[SevenNet-l3i5 (machine-learned potential)] Cd3In (Pm-3m), +2.4% biaxial strain in the (001) plane: energy difference ΔE with respect to the unstrained lattice = 1.118 meV/atom, average of the two in-plane principal stresses (tension taken as positive) = 0.328 GPa
[PET-MAD-S 1.6+D3(BJ) (machine-learned potential)] AlAs6GaIn4 (Cm, no. 8), +1.6% biaxial strain in the (001) plane, other dimensions held: energy difference ΔE with respect to the unstrained lattice = 5.908 meV/atom, average of the two in-plane principal stresses (tension taken as positive) = 2.191 GPa
[r2SCAN+rVV10] Pb3STeSe (C2/m), +1.2% biaxial strain in the (100) plane: energy difference ΔE with respect to the unstrained lattice = 1.734 meV/atom, average of the two in-plane principal stresses (tension taken as positive) = 0.770 GPa
[SevenNet-0 (machine-learned potential)] Ag3AuHg2O8 (P-1, no. 2), +1% uniaxial strain along [100]: energy difference ΔE with respect to the unstrained lattice = 0.358 meV/atom, axial stress under uniaxial loading (tensile positive) = 0.838 GPa
[EAM (force field)] Au2Pd (C2/m, no. 12), -3.6% uniaxial strain along [010]: energy difference ΔE with respect to the unstrained lattice = 3.502 meV/atom, axial stress under uniaxial loading (tensile positive) = -1.796 GPa
[CHGNet 0.3.0 (machine-learned potential)] AlGaIn4N6 (P3, no. 143), +1.5% shear strain between [11-20] and [1-100]: energy difference ΔE with respect to the unstrained lattice = 0.357 meV/atom, shear stress component = 0.541 GPa
[MACE-MPA-0 (machine-learned potential)] CdPb3Se4 (P4/mmm, no. 123), +1% biaxial strain in the (100) plane: energy difference ΔE with respect to the unstrained lattice = 1.390 meV/atom, average of the two in-plane principal stresses (tension taken as positive) = 0.772 GPa
[PBEsol] rhombohedral KNbO3 (R3m, no. 160), +2% biaxial strain in the (10-10) plane: energy difference ΔE with respect to the unstrained lattice = 5.811 meV/atom, average of the two in-plane principal stresses (tension taken as positive) = 3.815 GPa
[PBEsol] GeSn (Amm2, no. 38), -1% uniaxial strain along [100] (remark: doubtful): energy difference ΔE with respect to the unstrained lattice = 1.004 meV/atom
[MACE-MPA-0 (machine-learned potential)] Pd2Ti (I4/mmm, no. 139), +3% uniaxial strain along [100], other dimensions held: energy difference ΔE with respect to the unstrained lattice = 7.002 meV/atom, axial stress under uniaxial loading (tensile positive) = 4.720 GPa
[PET-OMAD-S (machine-learned potential)] AlAsGa6Sb6 (R3m, no. 160), +1% biaxial strain in the (0001) plane: energy difference ΔE with respect to the unstrained lattice = 1.905 meV/atom, average of the two in-plane principal stresses (tension taken as positive) = 1.065 GPa
[SevenNet-0 (machine-learned potential)] CoNi9Pt2 (P4/mmm, no. 123), +1.6% uniaxial strain along [100]: energy difference ΔE with respect to the unstrained lattice = 0.952 meV/atom, axial stress under uniaxial loading (tensile positive) = 1.679 GPa
[r2SCAN] AsTeY (Pnma, no. 62), +4.5% shear strain between [001] and [100] (remark: doubtful: the cells may differ in a second way, such as a distortion that only some of them made, so their differences needn't come from the stated change): energy difference ΔE with respect to the unstrained lattice = 2.943 meV/atom, shear stress component = 1.065 GPa
[PET-MAD-S 1.6 (machine-learned potential)] stannite Cu2HgSiTe4 (I-42m), -1% uniaxial strain along [100]: energy difference ΔE with respect to the unstrained lattice = 0.349 meV/atom, axial stress under uniaxial loading (tensile positive) = -0.382 GPa
[PBEsol] Ba3SrCu4O8 (Cm), +1% biaxial strain in the (010) plane (remark: doubtful): energy difference ΔE with respect to the unstrained lattice = 1.371 meV/atom
[EAM (force field)] fluorite-type Al2Pt, +1% uniaxial strain along [111]: energy difference ΔE with respect to the unstrained lattice = -0.398 meV/atom, axial stress under uniaxial loading (tensile positive) = -0.802 GPa
[r2SCAN] ZnSiO3 (Ibam), -1% uniaxial strain along [001]: energy difference ΔE with respect to the unstrained lattice = 0.827 meV/atom, axial stress under uniaxial loading (tensile positive) = -1.884 GPa
[PET-OMAD-S (machine-learned potential)] Ti2CuAl2 (R3m), -2% uniaxial strain along [0001]: energy difference ΔE with respect to the unstrained lattice = 3.473 meV/atom, axial stress under uniaxial loading (tensile positive) = -3.558 GPa
[rev-vdW-DF2] Ba2CdS3 (Pnma), +5.4% shear strain between [100] and [001]: energy difference ΔE with respect to the unstrained lattice = 6.530 meV/atom, shear stress component = 1.333 GPa
[MACE-MPA-0 (machine-learned potential)] Al3GaN2P2 (P3m1, no. 156), -0.75% biaxial strain in the (11-20) plane: energy difference ΔE with respect to the unstrained lattice = 1.006 meV/atom, average of the two in-plane principal stresses (tension taken as positive) = -1.386 GPa
[r2SCAN] moganite (O2Si), +1.6% biaxial strain in the (010) plane: energy difference ΔE with respect to the unstrained lattice = 1.117 meV/atom, average of the two in-plane principal stresses (tension taken as positive) = 1.362 GPa
[PET-MAD-S 1.6 (machine-learned potential)] B4TaW3 (Amm2, no. 38), +3% biaxial strain in the (100) plane: energy difference ΔE with respect to the unstrained lattice = 27.95 meV/atom, average of the two in-plane principal stresses (tension taken as positive) = 13.79 GPa
[SevenNet-0 (machine-learned potential)] CsCl-type InRh, +1% biaxial strain in the (110) plane, other dimensions held: energy difference ΔE with respect to the unstrained lattice = 3.514 meV/atom, average of the two in-plane principal stresses (tension taken as positive) = 3.210 GPa
[PET-OMat-S (machine-learned potential)] In2Al3As3Sb2 (Imm2), +1.5% biaxial strain in the (001) plane, other dimensions held: energy difference ΔE with respect to the unstrained lattice = 4.477 meV/atom, average of the two in-plane principal stresses (tension taken as positive) = 1.631 GPa